Formula & Symmetry & Case & Method & Remark & Result \\
\hline
Mn2Cu2AsSb & P4mm & neutral Cu vacancy, calculated in a cell of 24 atoms & PBEsol & not the ground state & density of states within about 0.4 eV of the Fermi level 0.603 states/eV per atom; spin polarisation near the Fermi level -25.80 %; net spin moment of the cell 28.48 μB; largest spin moment on one atom 3.524 μB \\
Nb2Ti2C3N & I4/mmm & - & PBEsol & - & density of states within about 0.4 eV of the Fermi level 0.331 states/eV per atom; energy of mixing from TiNbN2 and TiNbC2 in the P4/mmm structure -6.407 meV/atom \\